First-principles data

When O on Te's site in ZnTe (space group F-43m) (neutral, O relaxed off the site, 1e20 defects/cm³) is calculated with PBEsol (partly with r²SCAN force constants) + T-matrix and Boltzmann transport (remark: the same calculation in r2SCAN missed its lab check), the lattice thermal conductivity at 300 K (with only the defect's mass change) is 17.2 W/(m K) and the lattice thermal conductivity at 300 K (with only the defect's force-constant change) is 7.27 W/(m K).